[rev-vdW-DF2//r2SCAN+rVV10] AlN(10-10), with one NH2 on each top Al and one H on each top N, reaction N-AlMe2* + H → N-AlMe(CH2)* + H2 (hydrogen abstraction by a radical; following N-H* + AlMe3 → N-AlMe2* + CH4; the grafted Al is bonded to one N and one NH2 of the surface), 0.93 nm² cell (remark: not checked against measurements; no other adsorption site was searched): adsorption energy before reaction (negative if bound) = -0.07 eV
[HSE06-D3(BJ)//r2SCAN+rVV10] otherwise H-covered 4H-SiC(0001) with bilayer steps, reaction Si2H6(g) → SiH3* + SiH3* (dissociative adsorption; SiH3 goes to the C atom and SiH3 to the Si atom) at an atom of a step's edge and a top atom bonded to it (bare C and bare Si), 2.62 nm² cell (remark: not checked against measurements): adsorption energy before reaction (negative if bound) = -0.90 eV, reaction energy (from the separated reactants to the product) = -2.95 eV
[HSE06-D3(BJ)//r2SCAN+rVV10] a-InGaZnO4 with 6.9 OH/nm², reaction O-InCl2* + H2O → O-InCl(OH)* + HCl (co-reactant's ligand exchange; following O-H* + InCl3 → O-InCl2* + HCl; the grafted In is bonded to three O of the surface), 1.16 nm² supercell (remark: not checked against measurements; one patch of a glass that a learned potential made): adsorption energy before reaction (negative if bound) = -1.03 eV, reaction energy (from the separated reactants to the separated products) = 0.68 eV
[HSE06-D3(BJ)//r2SCAN+rVV10] pristine monoclinic HfO2(-111), etch step Cl2(g) → Cl (on 1 Hf and 1 O) + Cl (on 1 Hf) (Cl2 breaking its Cl-Cl bond), 1.31 nm² supercell (remark: not checked against measurements): adsorption energy before reaction (negative if bound) = -0.66 eV, reaction energy (from the separated reactants to the product) = -0.99 eV
[RPBE//r2SCAN+rVV10] Si(100)-(2×1), with one H on each dimer atom, etch step (*Ge)(*Si)(*SiH)SiF + HF(g) → (*Ge)(*SiH)SiF2 + *SiH (HF breaking the Si-Si back bond; Ge in place of one of the site's Si neighbours), 1.18 nm² cell (remark: not checked against measurements): adsorption energy before reaction (negative if bound) = -0.06 eV, reaction energy (from the separated reactants to the product) = -0.38 eV
[ωB97M-V//r2SCAN+rVV10] pristine rutile TiO2(110), etch step Cl2(g) → Cl (on 1 O) + Cl (on 1 Ti) (Cl2 breaking its Cl-Cl bond), 1.15 nm² supercell (remark: not checked against measurements; sensitive to the slab's thickness): adsorption energy before reaction (negative if bound) = -0.59 eV, reaction energy (from the separated reactants to the product) = -0.71 eV
[HSE06-D3(BJ)//r2SCAN+rVV10] clean Ge(001) 2×1, reaction AsH3(g) → AsH2* + H* (dissociative adsorption; AsH2 goes to the Si atom and H to the Ge atom) at the two atoms of one dimer (bare Ge and bare Si), 2.56 nm² supercell (remark: not checked against measurements): adsorption energy before reaction (negative if bound) = -1.10 eV, reaction energy (from the separated reactants to the product) = -2.08 eV
[r2SCAN+rVV10] Ir(111) clean surface, reaction H2O → OH* + H* (dissociative adsorption), 1.02 nm² supercell (remark: not checked against measurements): adsorption energy before reaction (negative if bound) = -0.65 eV, reaction energy (from the separated reactants to the product) = -0.20 eV, reaction energy (from the separated reactants to the product, at the best site found) = -0.32 eV
[ωB97M-V//r2SCAN+rVV10] HfF4(100), ligand transfer F* + SiCl(CH3)3 → Cl* + SiF(CH3)3, which hands Cl to a top Hf atom (originally bonded to 6 F), 1.52 nm² supercell (remark: not checked against measurements): adsorption energy before reaction (negative if bound) = -1.18 eV, reaction energy (from the separated reactants to the separated products) = -0.16 eV, reaction energy (from the separated reactants to the adsorbed products, before desorption) = -1.21 eV, desorption energy of the gaseous product = 1.05 eV
[RPBE//r2SCAN+rVV10] β-Si3N4(0001) with 6.0 surface NH2 and 6.0 surface NH species per square nanometre, reaction N-H* + WCl5 → N-WCl4* + HCl (first ligand exchange), 1.50 nm² supercell (remark: not checked against measurements): adsorption energy before reaction (negative if bound) = -0.04 eV, reaction energy (from the separated reactants to the adsorbed products, before desorption) = 0.62 eV
[RPBE//r2SCAN+rVV10] hydroxylated rutile SnO2(110) at terminal and bridging OH coverages of 4.7 and 4.7 per nm², reaction O-H* + SnI4 → O-SnI3* + HI (first ligand exchange), 1.29 nm² supercell (remark: not checked against measurements; sensitive to the slab's thickness): adsorption energy before reaction (negative if bound) = 0.33 eV
[RPBE//r2SCAN+rVV10] hydroxyl-terminated β-Ga2O3(010), 5.8 terminal OH and 5.8 bridging OH per nm², reaction O-GaMe2* + H2O → O-GaMe(OH)* + CH4 (co-reactant's ligand exchange; following O-H* + GaMe3 → O-GaMe2* + CH4; the grafted Ga is bonded to one O and one OH of the surface), 1.37 nm² supercell (remark: not checked against measurements): adsorption energy before reaction (negative if bound) = -0.07 eV, reaction energy (from the separated reactants to the separated products) = -0.96 eV, reaction energy (from the separated reactants to the separated products, at the best site found) = -1.63 eV, reaction energy (from the separated reactants to the adsorbed products, before desorption) = -0.89 eV, desorption energy of the gaseous product = -0.07 eV
[ωB97M-V//r2SCAN+rVV10] hydroxylated α-cristobalite SiO2(101) with 4.9 single silanols per nm², reaction O-SiMe3* + AlMe3 → O-AlMe2* + SiMe4 (inhibitor's displacement; following O-H* + SiMe3(NMe2) → O-SiMe3* + HNMe2; the grafted Si is bonded to one O of the surface), 1.63 nm² supercell (remark: not checked against measurements): adsorption energy before reaction (negative if bound) = -1.18 eV, reaction energy (from the separated reactants to the separated products) = -0.90 eV, reaction energy (from the separated reactants to the separated products, at the best site found) = -1.07 eV, reaction energy (from the separated reactants to the adsorbed products, before desorption) = -1.35 eV, desorption energy of the gaseous product = 0.45 eV
[HSE06-D3(BJ)//r2SCAN+rVV10] zinc-blende ZnS(110), with one H2S for each top Zn, a third of them split into SH and H, reaction S-H* + MoO2Cl2 → S-MoO2Cl* + HCl (first ligand exchange), 1.22 nm² supercell (remark: not checked against measurements; the reference surface relaxed to a lower form): adsorption energy before reaction (negative if bound) = -1.00 eV, reaction energy (from the separated reactants to the separated products) = -0.43 eV, reaction energy (from the separated reactants to the separated products, at the best site found) = -0.56 eV, reaction energy (from the separated reactants to the adsorbed products, before desorption) = -0.79 eV, desorption energy of the gaseous product = 0.36 eV
[rev-vdW-DF2//r2SCAN+rVV10] dimerized Ge(100)-(2×1) with one terminal Ge-H bond per dimer atom, etch step (*Ge)2(*GeH)GeH + HCl(g) → (*Ge)(*GeH)GeHCl + *GeH (HCl breaking the Ge-Ge back bond), cell area 1.28 nm² (remark: not checked against measurements): adsorption energy before reaction (negative if bound) = -0.20 eV, reaction energy (from the separated reactants to the product) = 0.16 eV
[HSE06-D3(BJ)//r2SCAN+rVV10] hydroxylated (0001) surface of wurtzite-type ZnO, bearing 5.6 bridging OH groups per square nanometre, reaction O-H* + ZrCp(NMe2)3 → O-Zr(C5H5)(NMe2)2* + HNMe2 (first ligand exchange), 1.08 nm² supercell (remark: not checked against measurements; the polar slab has an unscreened field): adsorption energy before reaction (negative if bound) = -2.47 eV, reaction energy (from the separated reactants to the separated products, at the best site found) = -3.37 eV
[r2SCAN+rVV10] Au(111) clean surface, reaction SiMe3(NMe2) → SiMe3* + NMe2* (dissociative adsorption), 1.16 nm² supercell (remark: not checked against measurements): adsorption energy before reaction (negative if bound) = -1.00 eV, reaction energy (from the separated reactants to the product, at the best site found) = 0.11 eV
[HSE06-D3(BJ)//r2SCAN+rVV10] GaN(10-10) clean surface, reaction AlCl3(g) → AlCl2* + Cl* (dissociative adsorption; AlCl2 goes to the Ga atom and Cl to the N atom) at two bonded surface atoms (bare Ga and bare N), 1.32 nm² supercell (remark: not checked against measurements): adsorption energy before reaction (negative if bound) = -3.70 eV, reaction energy (from the separated reactants to the product) = 0.43 eV, reaction energy (from the separated reactants to the product, at the best site found) = -3.86 eV